Calculated properties

ordered Ba2Sn0.5Ge0.5O4 (space group Pm, monoclinic); PBEsol; formation energy from the elements -2.43 eV atom⁻¹
Nb5Ge3 (space group P6_3/mcm, hexagonal), neutral O in an interstitial position (O_i), supercell of 32 atoms; r²SCAN; density of states within about 0.4 eV of the Fermi energy 0.573 states/eV per atom
SrAgZnSi2 (space group I-4m2), Li substituting for Zn, 1 in 5; HSE06; density of states within about 0.4 eV of the Fermi energy 0.206 states/eV per atom
(1 1 0) ZrAuGa surface (space group Pnma, orthorhombic), 6.9 Å thick film; SOGGA; density of states within about 0.2 eV of the Fermi energy 0.639 states/eV per atom
(1 0 0) LuPb2 surface (space group I4/mmm, tetragonal), 11.5 Å thick film; vdW-DF2; electron work function 3.40 eV
GaSi3C3N (space group Pm); HSE06; calculated largest gap near E_F 3.616 eV; calculated energy gap between occupied and unoccupied states 3.616 eV
Ti6CN3 (space group P21/m), (100) surface, 8.0 Å film; r²SCAN; electron work function 3.26 eV
(0001) Fe9PtPd2 surface (space group P-3m1, trigonal), 12.7 Å thick film; r²SCAN; electron work function 4.90 eV
ZrSnO4 (space group I-4m2, tetragonal); HSE06+BSE; ground-state direct-exciton binding energy 0.562 eV; refractive index at λ = 589 nm from the Bethe–Salpeter equation 2.026
(1 1 0) Mg3Zn2In surface (space group P4/mmm, tetragonal), 9.2 Å thick film; PBEsol+D3(BJ) (remark: doubtful); density of states within about 0.2 eV of the Fermi energy 0.479 states/eV per atom
B20 RuGe, Cl incorporated on the Ge sublattice (Cl_Ge), Cl doping level: 6.25%; PBEsol (remark: doubtful); cell spin magnetic moment 0.351 μB; maximum atom-resolved spin moment 0.037 μB
BeHg3Te4 (space group P-43m), neutral Hg vacancy, 32-atom cell; HSE06; calculated largest gap near E_F 0.885 eV; calculated energy gap between occupied and unoccupied states 0.000 eV
(0 1 0) Cu2GeS2Se surface (space group Imm2, orthorhombic), 11.2 Å thick film; HISS; valence band maximum below the vacuum level 5.55 eV
Ir4Cu (space group I4/m, tetragonal); vdW-DF-cx; density of states within about 0.4 eV of the Fermi energy 0.942 states/eV per atom
Ga3B5N4As4 (space group Cm, monoclinic), neutral Ga antisite on the As site (Ga_As) (site 4 of 4), 32-atom supercell, referenced to the pure elements; PET-MAD-S 1.6 (machine-learned potential); E_f -0.13 eV
(11-20) Pb4CdSTe4 surface (space group R-3m, rhombohedral), 8.8 Å thick film; r²SCAN; electron affinity (EA) 3.64 eV
L12 NbRu3; HSE06; density of states within about 0.4 eV of the Fermi energy 0.849 states/eV per atom
ordered Hf0.5Zr1.5Se3 (space group R3, rhombohedral); SG4; density of states within about 0.4 eV of the Fermi energy 0.487 states/eV per atom
In7PAsSb5 (space group P1), neutral As-on-Sb antisite (site 3 of 5), 28-atom cell, from the pure elements; r²SCAN; E_f -0.23 eV
Zr2Pt3Se10 (space group C2/m, monoclinic), 2D form, 2-layer-thick film; rVV10; m_e* 0.64 m0
LiBaInCl6 (space group P312), (11-20) surface, 13.1 Å film; HSE06; surface energy 0.18 J m-2
Rb2MnI6 (space group Fm-3m), (111) surface, 12.8 Å film; r²SCAN; surface energy 0.08 J m-2
Fe2Pd5 (space group P-1), Al substituting for Fe, 1 in 8; MACE-MPA-0 (machine-learned potential); substitutional energy -1.95 eV
YPt2Ge (space group P6_3/mmc, hexagonal), Al incorporated on the Pt sublattice (Al_Pt), substituted fraction x = 1/16; PBEsol; density of states within about 0.4 eV of the Fermi energy 0.395 states/eV per atom
RbKAuSb (space group P2_1/m, monoclinic); AM05; calculated largest gap near E_F 0.914 eV; calculated energy gap between occupied and unoccupied states 0.914 eV
NbMo5 (space group C2/m, monoclinic); PBEsol; average volume per atom 15.6 Å³ per atom
ordered ZnS0.25Se0.75 (space group P-43m, cubic), neutral Zn vacancy defect (Vac_Zn), supercell of 32 atoms; PBEsol (remark: doubtful: the moment doesn't fit the electron count, so bands are partly filled on this k-mesh); cell spin magnetic moment 0.888 μB; maximum atom-resolved spin moment 0.098 μB
YMn2Si2 (space group I4/mmm), (100) surface, 3.8 Å film; HSE12; density of states within about 0.2 eV of the Fermi energy 0.353 states/eV per atom; maximum atom-resolved spin moment 3.962 μB
FrMnF3 (space group Pm-3m, cubic), Cr incorporated on the Mn sublattice (Cr_Mn), substituted fraction x = 1/6; MGGAC; cell spin magnetic moment 1.022 μB; maximum atom-resolved spin moment 4.637 μB
V9Te8 (space group P1); HSE06; calculated bandgap 0.00 eV
Y2RhNi3Ga4 (space group C222, orthorhombic), Co incorporated on the Ni sublattice (Co_Ni) (4-fold site), substituted fraction x = 1/9; MGGAC; density of states within about 0.4 eV of the Fermi energy 0.564 states/eV per atom
BaNiO2 (space group Cmcm, orthorhombic), Au incorporated on the Ni sublattice (Au_Ni), substituted fraction x = 1/8; r²SCAN; cell spin magnetic moment 1.001 μB; maximum atom-resolved spin moment 0.200 μB